crystal & symmetry & case & method & remark & surface energy σ [J/m2] \\
\hline
potassium thioarsenate (K₃AsS₄) & Pnma, No. 62 & (001) surface & r²SCAN & - & 0.23 \\
Co₃Ru & P6̄m2, No. 187 & (101̄0) surface & r²SCAN & - & 2.26 \\
K₃MoN₃ & Cmcm, No. 63 & (011) surface & r²SCAN & - & 0.77 \\
PtSnSe₃ & Pnma, No. 62 & (101) surface & r2SCAN+rVV10 & - & 0.34 \\
Zr3Ti3Cr6Ge5Si & P-62m & (21-30) surface & r²SCAN & - & 2.19 \\
CsTl₃In₄Se₆ & C2/m, No. 12 & (111) surface & r2SCAN+rVV10 & - & 0.41 \\
Zr₄TaWTc₄C₅ & Pmmn, No. 59 & (010) surface & r²SCAN & - & 1.99 \\
Cs₂PbCdO₄ & I4̄, No. 82 & (101) surface & r²SCAN & may be polar & 0.48 \\
Au₂Sn₃S₄ & R3̄m, No. 166 & (101̄4) surface & r2SCAN+rVV10 & - & 0.18 \\
InTi₂Se₄ & Fd3̄m, No. 227 & (100) surface & r²SCAN & - & 0.48 \\
ZnGaAlAs₂Se & P3m1, No. 156 & (112̄0) surface & r²SCAN & - & 0.66 \\
Ti3Mn2FeN & F-43m & (111) surface, another cut & r²SCAN & - & 2.11 \\